DFT results

crystal	space group	system	method	remark	result
free-standing α-Al2O3(11-20) slab (corundum, R-3c) with 6 cation layers	-	orientation given for a 4.8 × 4.8 × 13.0 Å bulk cell, each surface carrying 1 adsorbed NH3 per 36 Å²	r²SCAN+rVV10	not checked against measurements; sensitive to the arrangement of H; the k-mesh can miss a band edge	mean ionization potential (IP) of the top and bottom surfaces 5.72 eV; E_ea averaged over the two sides 1.24 eV; calculated electronic band gap (counting any surface states) 4.48 eV
rearranged form of bare C54-TiSi2(001), after adsorbing 11.5 Cl per nm²	-	1.57 nm² slab cell	r²SCAN+rVV10	a rebuilt layer, which a real surface needn't reach	average Bader charge before modification on lifted surface Si bonded to 3 added Cl -0.29 e; mean Bader charge after the modification, lifted surface Si bonded to 3 Cl of the added atoms 2.14 e
La/Ga co-doped SrTiO3 perovskite (1 La replacing Sr and 1 Ga replacing Ti per 8 f.u.)	-	constant-strain, single-domain values at 0 K for one stress-free quasirandom P1 structure, pseudocubic axes ordered a ≤ b ≤ c	LDA	the same calculation in r2SCAN+rVV10 missed its lab check; functionals disagree on how polar it is; the cell is polar, so this may be a frozen ferroelectric's response; omits the quantum motion that keeps real SrTiO3 non-polar	average static dielectric constant 211; a-axis static dielectric constant 171; static dielectric tensor component ε_bb 261; static relative permittivity along the c axis 202
hydrogen-terminated (100) surface of Si0.5Ge0.5 (2×1 reconstruction, one H per dimer atom)	-	reaction Si-H* + SiH3(NiPr2) → Si-SiH3* + HNiPr2 (ligand exchange on a hydrogen-ended surface), in-plane supercell area 1.22 nm²	RPBE//r²SCAN+rVV10	not checked against measurements; one random arrangement of the alloy; the by-product is still bonded	E_rxn with the gaseous product still adsorbed, relative to the separated reactants 1.01 eV; energy required to desorb the gaseous product -1.14 eV
HNEtMe adsorbed on bare Cu(111)	-	non-dissociative adsorption, θ = 1.14 nm⁻²	r²SCAN+rVV10	-	shortest N_ads–Cu_surf bond distance 2.13 Å; maximum change in C–N bond length upon adsorption 0.028 Å; maximum change in C–H bond length upon adsorption -0.010 Å
a-Mo54Si36O10	-	melt-and-quench method	r²SCAN on PBEsol geometries	a learned potential made the glass	electronic density of states at the Fermi energy 0.53 states/(eV atom)
amorphous oxide with a metal composition of In:Ga:Zn = 1:1:2	-	O atom (bonded to 2 In and 1 Zn; 3.98 Å from the defect) at interstitial H (charge -1; as H on metal; nearest metals Zn at 1.8 Å, In at 1.9 Å, Zn at 2.9 Å, Ga at 3.0 Å and Zn at 3.2 Å)	r2SCAN	not checked against measurements; a learned potential made the glass; usually not the lowest form at this charge; without the cell's charged background, about 0.2 eV higher per unit of positive charge; with the core hole its sign may differ	O 1s XPS binding energy shift (initial-state approximation) referenced to the mean of all O sites in the defect-free film -0.14 eV; initial-state O 1s core-level shift (CLS) from the same atom's binding energy in the pristine structure -0.13 eV
m-phase Hf0.5Zr0.5O2 (P21/c) with a silicon content of 9.38% of all cations	-	fully relaxed, single Zr15Hf14Si3O64 SQS	LDA	not checked against measurements; the monoclinic phase is strongly distorted	direction-averaged optical permittivity 5.00
dihafnium silicide	I4/mcm	chlorine displaced off-center from the hafnium lattice site	r²SCAN + defect scattering theory	not checked against measurements	direction-averaged residual resistivity per atomic percent in the dilute limit 73.2 μΩ cm per at.%; a-axis residual resistivity per atomic percent in the dilute limit 93.8 μΩ cm per at.%; dilute-limit defect resistivity per at.% for current along c 32.1 μΩ cm per at.%
diamond-cubic germanium	-	cadmium at a substitutional site, at the experimental lattice parameters, charge state -2	r2SCAN	-	q_Bader(Ge) averaged over 4 atoms 2.5 Å from the defect center -0.07 e; q_Bader(Ge) averaged over 12 atoms 4.0 Å from the defect center 0.00 e
Mo(110)-(2×1) with 0.5 ML of O in threefold hollow sites	-	N atom (in C9H17N2Zr; bonded to 2 C and Zr, and to Mo of the surface) of reacted ZrCp(NMe2)3 (split into C9H17N2Zr (on Mo and O) and C2H6N (on Mo)), at a coverage of 0.89/nm²	RPBE ΔSCF on r²SCAN+rVV10 geometries	not checked against measurements; other products may be lower	N 1s photoemission binding-energy shift ΔE_b from the N site bonded to 2 C and Zr in the gas-phase (C5H5)Zr(NMe2)3 precursor, corrected by adding the surface's pre-adsorption work function 0.63 eV
P at the Mo(110)/Si-terminated 3C-SiC(111) coincidence interface	-	areal solute density 1/0.84 nm⁻², commensurate 6:5 surface cells, θ = 19.5°, ε(SiC) = 2.3%, 0.2%	r2SCAN	this method missed its lab check; an idealized interface, with no sites tried inside the SiC; includes a transfer of charge that parted faces wouldn't have	change in Griffith work of interfacial separation per solute atom (Rice-Wang, negative if embrittling), solute on the SiC fracture surface -0.79 eV; solute-induced change in the work of separation per unit area, with the solute left on the SiC fracture surface -0.15 J m-2
unsupported slab model of β-Ga2O3(-201) built from 6 cation layers of the C2/m crystal	-	hkl for a 12.2 × 3.0 × 5.8 Å cell, 2×1 in-plane cell, +2 HF per face per 45 Å²	r²SCAN+rVV10	not checked against measurements	mean nearest-neighbor cation–anion distance in cation layer 1 from the surface (two-face average) 1.961 Å; mean nearest-neighbor cation–anion distance in cation layer 2 from the surface (two-face average) 1.916 Å; mean nearest-neighbor cation–anion distance in cation layer 3 from the surface (two-face average) 1.933 Å
C11b WSi2(110) / about 10 Å of melt-quenched TiN / C11b WSi2(110) junction	-	lowest total energy among 3 small samples, stack order bottom → top, close-packed rows aligned parallel	r2SCAN	a learned potential made the glass	net charge per unit area of the bottom WSi2 from Bader analysis -1.1 e/nm²; net charge per unit area of the TiN from Bader analysis 2.3 e/nm²; net Bader charge per unit area of the upper WSi2 -1.2 e/nm²
an extra Ta atom in amorphous Ti37Al27C36	-	relaxed from the largest voids, mean over sites	r2SCAN	this method missed its lab check; a learned potential made the glass; single hops understate the barrier to diffusion	min E_m (single hop) 1.73 eV; solution energy at the transition state of the lowest-barrier hop (bulk Ta reference) 1.72 eV
interstitial O in amorphous In-Ga-Zn oxide (In:Ga:Zn = 1:1:4)	-	-	HSE06	a learned potential made the glass; not checked against measurements, and a related check on crystals missed	transition energy E(0/-2), standard deviation over sites 0.27 eV; standard deviation over sites of the (0/-2) transition level above the valence band maximum 0.26 eV
BF3 adsorbed on the bare (0001) facet of Co	-	non-dissociative adsorption, θ = 1.19 nm⁻²	rev-vdW-DF2	the same calculation in r2SCAN+rVV10 missed its lab check	ΔE_ads (negative means binding) -0.19 eV
amorphous In-Ga-Zn oxide (In:Ga:Zn = 2:2:1)	-	Ga atom (bonded to 4 O at 1.82 to 1.87 Å) (the lower in coupling of 2 such), defect-free, quenched sample 8	HSE06 on r²SCAN geometries	such values missed their lab check; a learned potential made the glass	⁷¹Ga quadrupole coupling constant (C_Q) 17.9 MHz
bare Ru(0001) surface	-	reaction Ru(PhEt)(Et-chd) → Ru(PhEt)* + Et-chd* (Ru(PhEt)(Et-chd) = (1-ethyl-1,4-cyclohexadiene)(ethylbenzene)ruthenium) at a full inhibitor layer of acetic acid (bound by AcOH → C2H3O2* + ½ H2; 7.6 per nm²), lateral cell area 1.57 nm², under 10 Pa of gas	transition-state theory on rev-vdW-DF2//r²SCAN+rVV10	not checked against measurements; a structure isn't fully relaxed; a surface atom is drawn up, over an unknown barrier; from a constrained structure, not a true saddle; its electronic state is in doubt; the final products' energy is unknown; with estimated vibrations	log10 of net reaction events per site per second at 150 °C, disregarding competing reactions -71.9; log10 of net reaction events per site per second at 250 °C, disregarding competing reactions -58.3; log10 of net reaction events per site per second at 350 °C, disregarding competing reactions -48.9
amorphous InGaZnO4 (cooled at 270 K/ps)	-	O atom (bonded to 1 In, 1 Ga and 1 Zn at 1.80 to 2.13 Å), defect-free, quenched sample 2	LAK on r²SCAN geometries	such values missed their lab check; a learned potential made the glass	NQCC C_Q for ¹⁷O 5.15 MHz
beta-silicon nitride	P6_3/m	rhenium substitutional on silicon, ground-state configuration in each charge state	r2SCAN	the supercell may bias an open shell's anisotropy; not checked against measurements	biaxial strain coefficient of the formation energy, (001) plane, tensile strain positive, charge state q = 0 -131 meV/%; dE_f/dε for uniaxial stress ∥ [100] (ε > 0 in tension, q = 0, min. over orientations) -101 meV/%; strain derivative of the defect formation energy for uniaxial stress along [100] (tensile strain positive), charge state 0, maximum over defect orientations 21 meV/%
reaction Al(CH2CHCH2)(N(CH3)2)2* → Al(N(CH3)2)2* + CH2CHCH2* on Al/Ir-terminated IrAl(110)	-	-	harmonic transition-state theory on RPBE//rev-vdW-DF2	-	log10 k_f(200 °C) in s⁻¹ 7.4; log10 k_f(300 °C) in s⁻¹ 8.4; log10 k_f(400 °C) in s⁻¹ 9.2; log10 of the reverse rate coefficient in s⁻¹ per surface site at 300 °C, for unit coverages of the reacting species 1.3; log10 of the reactive uptake coefficient per gas-surface collision at T = 300 °C -1.4
bare W(110) surface	-	reaction Mo(MeCp)(CO)2(NO) → Mo(MeCp)(CO)(NO)* + CO* (Mo(MeCp)(CO)2(NO) = dicarbonyl(methylcyclopentadienyl)(nitrosyl)molybdenum) at a full inhibitor layer of acetylacetone (enol) (bound by Hacac → C5H7O2* + ½ H2; 2.7 per nm²), lateral cell area 1.48 nm², under 10 Pa of gas	transition-state theory on rev-vdW-DF2//r²SCAN+rVV10	not checked against measurements; from a constrained structure, not a true saddle; the top may be a constrained point on the way into the layer; with estimated vibrations	log10 of the forward rate constant from the adsorbed state (s⁻¹) at 250 °C -14.0
Mg atom adsorbed on free-standing graphene containing a divacancy with 4 O-for-C substitutions around its edge	-	where the adatom comes to rest	r²SCAN+rVV10	the spin state depends on the k-mesh	Mg magnetic moment (Hirshfeld) 0.76 Bohr magnetons; total spin moment M_tot 1 Bohr magnetons
K2Cu5Te5	Cmcm	relaxed using the r2SCAN functional, a the shortest axis and c the longest	LAK + Boltzmann transport with a constant mean free path	the same calculation in r2SCAN missed its lab check; without dispersion, so weakly bound layers or chains may lie too far apart; may not be converged; so anisotropic that a polycrystal's value can lie far from the mean; numerically unsure, as it hardly conducts in one direction	apparent carrier density 1/(e·abs(⟨R_H⟩)) at 295 K 0.0526 ×10²² cm⁻³
Ba2TiO4 (Ruddlesden-Popper)	-	(001)-oriented film under 0% biaxial strain, space group I4/mmm, axes of the ideal Ruddlesden-Popper cell with a ≤ b	LDA	not checked against measurements	lattice constant a 3.944 Å; unit cell parameter b 3.944 Å; cell parameter along the c axis 13.094 Å; cell volume per formula unit 101.82 Å^3; average bond angle at anions shared by neighboring octahedra 180.0 °
a-Ta2O5 (4.7 OH/nm²)	-	reaction O-H* + MoO2Br2 → O-MoOBr2(OH)*, lateral cell area 1.27 nm², under 10 Pa of gas	transition-state theory on rev-vdW-DF2//r²SCAN+rVV10	this method missed its lab check on sticking probabilities; a higher saddle may lie on the way; includes a surface proton's move; one patch of a glass that a learned potential made; other bonds change too; the slab has a lower form; with estimated vibrations	log10 of the forward rate constant from the adsorbed state (s⁻¹) at 250 °C 11.7
an O vacancy near the interface of amorphous ZrO2 on amorphous Al2O3	-	1.9 Å into the amorphous Al2O3 from interface 1, total charge +1, reaction: H in the O vacancy → the vacancy + H on a nearby anion	r²SCAN + transition-state theory with a kT/h prefactor	one path at one site in one model; the products have a lower arrangement; not checked against measurements	log10 of the ZPE-corrected reverse rate constant in s⁻¹ at 125 °C 1.3; log10 of the ZPE-corrected reverse rate constant in s⁻¹ at 400 °C 6.3
dissociative attachment process e + POF2 → O + PF2⁻ in the gas phase	-	-	ωB97M-V//ωB97X-D3(BJ)	not checked against measurements	thermodynamic threshold energy at 0 K 4.27 eV
rhodium aluminide	Pm-3m	randomly distributed C interstitials, concentration of 2.8 per 100 host sites	PBEsol	a cell changed shape, which a film might not allow	d_min(C–C) 2.74 Å; d_min(C–Al) 1.86 Å; d_min(C–Rh) 2.06 Å; d_min(Al–Al) 2.49 Å; d_min(Al–Rh) 2.40 Å; d_min(Rh–Rh) 2.83 Å
alpha-quartz silicon dioxide	-	iridium substitutional on silicon, charge -3, spin 1, about C1 symmetry, nucleus: O with 2 Si at 1.61 Å, 3.37 Å from the atom with the most spin	HSE06	the ground state is unsure	PAW-sphere p spin population of the atom 0.005 electrons
Si dangling bond (Si_2Ge≡Si•) near the interface between nitrided SiO2 and Si0.75Ge0.25(110) strained to the Si lattice	-	0.7 Å from interface 1 on the Si0.75Ge0.25 side	HSE06	one site in one model; this method missed its lab check	isotropic 29Si hyperfine parameter at the most spin-polarized atom in charge state 0 -276.5 MHz